First-principles data

formula, space group, functional, result
Ba2MnPuS5, "Cmc2_1, No. 36", r²SCAN+rVV10, max. atomic-sphere spin moment m_s 4.04 μ_B; energy change from the most favourable altermagnetic order to the most favourable competing order -1.8 meV per magnetic atom
La3IO8, Cmcm, DFT (r2SCAN), volume 14.3 Å^3/atom
AuLi7N2, "Cmmm, No. 65", r²SCAN shifted to the HSE06 gap, refractive index n (λ → ∞) 3.49; ε_inf 12.2; n(589 nm) 4.27; double refraction at long wavelengths 1.192; birefringence (λ = 589 nm) 1.549; direct absorption edge (α = 1 μm⁻¹) 0.35 eV
Fe3GeHf2, "R-3m, No. 166", DFT (r2SCAN), net spin moment 0.74 μB per atom